DFT results

## ZrNi5 [Cmmm, No. 65], [010] axis strained uniaxially by +1.6%
HSE results
calculated band gap: 0.00 eV
experiment: unstrained ZrNi5 (AuBe5 type, F-43m): band gap = 0 eV (a metal, no gap)